{"formula": "Pr3Pt3Sb4", "sg": "I-43d", "xc": "r²SCAN", "wavelength of the dip in reflectivity [nm]": 450, "reflectivity at the dip [%]": 41}
{"formula": "NaSrVF6", "sg": "P312", "xc": "r2SCAN+U", "hole effective mass along the c axis [m0]": 41}
{"formula": "Cu3MnSe4", "sg": "I-42m", "xc": "r²SCAN", "average Bader volume per Cu atom [Å3]": 14.4, "average Bader volume per Mn atom [Å3]": 13.8, "average Bader volume per Se atom [Å3]": 27.8}
{"formula": "NiCu2Sn4", "sg": "C2/m", "case": "119Sn Mössbauer spectrum", "xc": "r²SCAN", "mean IS (vs. CaSnO3 or SnO2) [mm/s]": 2.16}
{"formula": "Tm6UO12", "sg": "R-3", "xc": "r²SCAN", "average QTAIM charge of Tm [e]": 2.20, "average QTAIM charge of U [e]": 2.98, "average QTAIM charge of O [e]": -1.35}
{"formula": "C4H9Cl2N3Pt", "sg": "C2/c", "xc": "r2SCAN+rVV10", "average QTAIM charge of Pt [e]": 0.74, "average QTAIM charge of C [e]": 0.60, "average QTAIM charge of N [e]": -1.27, "average QTAIM charge of H [e]": 0.20, "average QTAIM charge of Cl [e]": -0.58}
{"formula": "YbFe2Ge2", "sg": "I4/mmm", "xc": "r²SCAN", "unscreened Drude plasma frequency ħω_p [eV]": 3.72, "lowest volume plasmon energy Ep [eV]": 16.83, "solar absorptance of an opaque sample [%]": 47, "visible light transmittance of a 10 nm film [%]": 33, "spectral width of the indefinite-permittivity range [eV]": 0.00, "average interband ε₂ between 800 and 2500 nm": 30}
{"formula": "Sc2ZnIn3", "sg": "Fmmm", "xc": "r²SCAN", "In 5p electron count per atom (filled states)": 2.6, "occupied In 5p band centre relative to EF [eV]": -3.12}
{"formula": "C16H18O3", "sg": "P21", "xc": "r2SCAN+rVV10", "shear modulus μ [GPa]": 8.0, "Young modulus [GPa]": 20.4, "Poisson's ratio": 0.27, "density [g/cm^3]": 1.44, "bulk modulus of elasticity [GPa]": 14.4, "AU": 1.6}
{"formula": "SrIr2In2", "sg": "I4/mmm", "xc": "r²SCAN", "shear modulus μ [GPa]": 34.0, "Young modulus [GPa]": 92.2, "Poisson's ratio": 0.36, "density [g/cm^3]": 10.4, "bulk modulus of elasticity [GPa]": 106, "AU": 0.31}
{"formula": "Ti4Nb4Al", "sg": "Fmmm", "xc": "r²SCAN", "ΔHf [eV per atom]": -0.05}
{"formula": "CaCrTeO6", "sg": "P-31c", "xc": "HSE06", "calculated smallest direct gap [eV]": 2.87, "calculated band gap including spin-orbit coupling [eV]": 2.82}
{"formula": "Mg2HfO4", "sg": "C2/m", "xc": "r²SCAN", "electron effective mass me* along the b direction [m0]": 0.39, "effective mass of electrons at an angle of 31° to the crystallographic c axis [m0]": 0.61, "effective mass of electrons at an angle of 31° to the normal of the (100) plane [m0]": 0.92}
{"formula": "MgZr3N", "sg": "Cmcm", "xc": "r²SCAN", "average QTAIM charge of Mg [e]": 1.17, "average QTAIM charge of Zr [e]": 0.32, "average QTAIM charge of N [e]": -2.13}
{"formula": "ZnCoO(PO4)", "sg": "P-1", "xc": "HSE06", "max abs(m) in Co atomic spheres [μ_B]": 2.98, "max abs(m) in O atomic spheres [μ_B]": 0.19}
{"formula": "Pd3InP", "sg": "P1", "xc": "r²SCAN", "P 3p electron count per atom (filled states)": 3.5, "occupied P 3p band centre relative to EF [eV]": -4.65}